Calculated properties

* Si-I, point defect Ru$_{\mathrm{i}}$, charge -1, spin 1/2, about D2d symmetry, nucleus: Si with 4 Si at 2.36 Å, 6.09 Å from the atom with the most spin, mean of 8 alike: PBEsol on HSE06 geometries (remark: the isotropic part lacks core polarization) ²⁹Si Fermi contact term 1.80 MHz, axial spin-dipolar term b of the ²⁹Si A-tensor (A∥ = a$_{iso}$ + 2b) -0.50 MHz
* 3C-SiC (F-43m), point defect O$_{\mathrm{C}}$, 3C polytype, charge +1, spin 1/2, about Td symmetry, nucleus: Si with 3 C at 1.84 Å and 1 O at 2.02 Å, with the most spin, mean of 4 alike: DD-PBE0 on HSE06 geometries (remark: the cell is far too small for this state; the isotropic part lacks core polarization) ²⁹Si Fermi contact term -8.46 MHz, axial spin-dipolar term b of the ²⁹Si A-tensor (A∥ = a$_{iso}$ + 2b) -5.26 MHz
* beta-Si$_{3}$N$_{4}$ (P6$_{3}$/m), point defect N$_{\mathrm{Si}}$, charge -2, spin 1/2, about C1 symmetry, nucleus: Si with 4 N at 1.71 to 1.74 Å, 2.52 Å from the atom with the most spin: DD-PBE0 on HSE06 geometries (remark: the isotropic part lacks core polarization) ²⁹Si Fermi contact term -50.0 MHz, axial spin-dipolar term b of the ²⁹Si A-tensor (A∥ = a$_{iso}$ + 2b) -3.43 MHz
* low quartz (SiO$_{2}$), Mg$_{\mathrm{Si}}$-C$_{\mathrm{O}}$, charge 0, spin 1, about C1 symmetry, nucleus: Si with 4 O at 1.59 to 1.69 Å, 2.75 Å from the atom with the most spin: r2SCAN on HSE06 geometries (remark: the ground state is unsure; the isotropic part lacks core polarization) ²⁹Si Fermi contact term -25.7 MHz, axial spin-dipolar term b of the ²⁹Si A-tensor (A∥ = a$_{iso}$ + 2b) -1.86 MHz